We ran r2SCAN on an In atom (neighbours O at 2.04, 2.08, 2.32, 2.38 and 2.52 Å; H at 1.87 Å; nearest metal In at 3.09 Å; 1.87 Å from the defect) at interstitial H (charge -1; as H on metal; nearest metals In at 1.9 Å, In at 1.9 Å, In at 2.3 Å, In at 3.0 Å and Zn at 3.6 Å) in amorphous In-Zn-O with In:Zn = 5:1 (remark: not checked against measurements; a learned potential made the glass; usually not the lowest form at this charge; without the cell's charged background, about 0.2 eV higher per unit of positive charge; with the core hole its sign may differ) and found that its initial-state contribution to the In 1s binding energy shift from the average over In atoms in the defect-free film is -0.05 eV and its In 1s binding energy shift without final-state effects, relative to the same atom in the absence of the defect is 0.31 eV.

We ran r2SCAN on an In atom (bonded to 6 O; 3.22 Å from the defect) at interstitial H (charge -1; as a hydroxyl; nearest metals In at 2.4 Å, In at 2.6 Å, Zn at 2.6 Å, Zn at 2.8 Å and Ga at 2.9 Å) in amorphous InGaZnO4 (cooled at 270 K/ps) (remark: not checked against measurements; a learned potential made the glass; it may ionize in a larger cell; metals trap two of the electrons, and in HSE06 such forms are almost never as stable as charge +1; includes a lasting rearrangement of the glass; without the cell's charged background, about 0.2 eV higher per unit of positive charge; with the core hole its sign may differ) and found that its initial-state contribution to the In 1s binding energy shift from the average over In atoms in the defect-free film is 0.09 eV and its In 1s binding energy shift without final-state effects, relative to the same atom in the absence of the defect is 0.16 eV.